## rock-salt LaN (Fm-3m)
r²SCAN results
net spin moment: 0.0 Bohr magnetons per atom

## Ba₂Ta₂O₇ (No. 63)
HSE results
calculated lowest direct bandgap: 4.42 eV
calculated Eg (with SOC): 4.35 eV

## BaCdGa3 (I-4m2), (100) surface
r²SCAN results
surface energy: 0.8 J/m2

## CdRuO₄ (No. 13)
Boltzmann equation in r2SCAN results
remark: without scattering by spins
κph anisotropy (most conductive over least conductive direction) at room temperature in r2SCAN: 3.24
minimum over directions of the r2SCAN lattice thermal conductivity (LTC) at room temperature: 1.22 W/(m·K)
average κL at room temperature (BTE, r2SCAN): 2.37 W/(m·K)